[GGA-PBEsol] Cs4H3Br [Pmmm], neutral Br vacancy, 32-atom cell, from the pure elements: ΔEf = 4.03 eV
[HSE] Mg₂Pd₉Ta [P4/mmm, no. 123], neutral Pd vacancy (site 1 of 4), 24-atom cell, from the pure elements (remark: doubtful: it includes the strain energy of another functional's geometry): ΔEf = 1.97 eV
[HSE] TiCoSi [P4/nmm], neutral Co-on-Si antisite, 24-atom cell, from the pure elements (remark: doubtful: it includes the strain energy of another functional's geometry): ΔEf = 3.53 eV
[DFT-LDA] AlNbNi₂ [P6₃/mmc, no. 194], neutral Al vacancy, 32-atom cell, from the pure elements (remark: doubtful: it includes the strain energy of another functional's geometry): ΔEf = 3.81 eV